First-principles data

Compound, Case, Method, Remark, Result
amorphous SiO2 with 4.1 OH per nm², "reaction O-H* + O-ZnMe* → (O)2Zn* + CH4 (later ligand exchange; following O-H* + ZnMe2 → O-ZnMe* + CH4; the grafted Zn is bonded to one O of the surface), 1.45 nm² cell", transition-state theory on HSE06-D3(BJ)//r²SCAN+rVV10, r2SCAN+rVV10 missed its lab check on barriers; may be largely strain; one patch of a glass that a learned potential made, log10 of the rate constant in s⁻¹ at 100 °C -3.6; log10 of the rate constant in s⁻¹ at 200 °C -0.3; log10 of the rate constant in s⁻¹ at 300 °C 1.8; log10 of the rate constant in s⁻¹ at 400 °C 3.3
"otherwise clean Ge(001)-2×1, with its top layer of Si", "reaction H* + H* → H2(g) (recombinative desorption) at neighbouring atoms of two dimers in one row (Si-H and Si-H), 2.56 nm² cell", transition-state theory on RPBE//r²SCAN+rVV10, "r2SCAN+rVV10 missed its lab check on barriers; a bare dimer is flat rather than buckled in some state; a state with two lone dangling bonds may have a lower, spin-polarized form", log10 of the rate constant in s⁻¹ at 300 °C -3.6; log10 of the rate constant in s⁻¹ at 400 °C -1.0; log10 of the rate constant in s⁻¹ at 500 °C 0.9
"H/Si(001)-(2×1), H-covered everywhere but the reaction site", "reaction SiCl3* + H* → SiCl2* + HCl(g) (elimination from an adsorbed fragment; the group's Cl leaves with the other site's H, and its Si atom bonds to that site) at the two atoms of one dimer (Si-SiCl3 and Si-H), in-plane supercell area 2.36 nm²", transition-state theory on r²SCAN+rVV10, not checked against measurements, log10 of the rate constant in s⁻¹ at 400 °C -7.7; log10 of the rate constant in s⁻¹ at 600 °C -2.8; log10 of the rate constant in s⁻¹ at 800 °C 0.2; log10 of the rate constant in s⁻¹ at 1000 °C 2.3